Calculated properties

[RPBE on rescaled r2SCAN geometries] Mo3Si (Pm-3n), freestanding [110]-oriented nanowire, 0.43 nm in diameter,, 7-atom Mo5Si2 repeat unit, axial transport at 300 K (remark: not checked against measurements; functionals differ widely on its moments; gapped, so only thermal carriers conduct and the value is very unsure): ballistic conductance = 0.000 G₀, ballistic conductance per cross-sectional area = 0.000 ×10¹⁵ S/m², ratio to the bulk's ballistic conductance per area = 0.000, ratio to the bulk's conductivity (at the same constant relaxation time) = 0.000